Rh2Sb (Fm-3m) | vdW-DF-cx | density of states within about 0.2 eV of the Fermi level 0.445 states/eV per atom | mean Fermi velocity 6.680 10⁵ m/s | shear modulus (Hill average) 45.60 GPa | Young's modulus (Hill average) 125.1 GPa | elastic constant C11 232.3 GPa | elastic constant C12 128.6 GPa
NiAs-type PtBi | LDA (VWN) | density of states within about 0.2 eV of the Fermi level 0.506 states/eV per atom | mean Fermi velocity 8.408 10⁵ m/s